Computed values

formula; space group; functional; result
Au₂Rh₂Sr₄CN; I4/mmm; r²SCAN; "mean density of states in a window of roughly ±0.2 eV centred on EF 0.301 states/eV per atom; isotropic shear modulus μ (Hill approximation) 35.05 GPa; isotropic Young's modulus in the Voigt–Reuss–Hill (VRH) scheme 90.25 GPa; elastic stiffness constant C11 96.90 GPa; elastic stiffness constant C12 45.68 GPa; elastic stiffness constant C13 30.45 GPa"
Zn₂PbSe₂Te; Immm; GGA-PBEsol; mean density of states in a window of roughly ±0.2 eV centred on EF 0.240 states/eV per atom